DFT results

formula	symmetry	system	method	density of states within about 0.4 eV of the Fermi energy [states/eV per atom]	largest single-site spin moment (m_max) [μ_B]
Mn2FeAl3	P4/mmm	(001) plane strained biaxially by +1%	SOGGA	0.885	2.087